DFT results

DFT (r2SCAN) run on ordered HgSn₀.₅Si₀.₅Sb₂ (I4̄, #82) finished: lowest optical phonon at the zone centre (negative if imaginary) = 20.96 cm⁻¹
DFT (PBEsol) run on pyrochlore Lu2Zr2O7 (Fd-3m) finished: lowest optical phonon at the zone centre (negative if imaginary) = 14.52 cm⁻¹, mean electronic relative permittivity = 4.933, long-wavelength refractive index (mean over directions) = 2.221, birefringence (extraordinary less ordinary index) = 0.000
B3LYP run on CsIrSe₂ (P6₃/mmc, #194), lattice parameters set to CsIrS₂ values finished: calculated band gap = 2.37 eV
hybrid DFT (HSE06) run on CsRb3I8 (Cm) finished: calculated smallest direct gap = 1.756 eV